First-principles data

When Ni12AlAgCu2 (P-1) (+3% biaxial strain in the (010) plane) is calculated with HSE06, the net magnetic moment μ is 0.62 μB/atom.
When C3Nb5Se6Ta (Cm) is calculated with rev-vdW-DF2 (remark: doubtful: it includes the strain energy of another functional's geometry), the ΔHf is -0.83 eV atom⁻¹.
We ran HSE06 on NbTaW5 (Fmm2) and found that its D(E) averaged from about 0.2 eV below to about 0.2 eV above EF is 0.355 states/eV per atom.
We ran HSE06 on ClIPSbSr4 (P-1) (ordered P2/m structure) and found that its calculated band gap is 1.74 eV.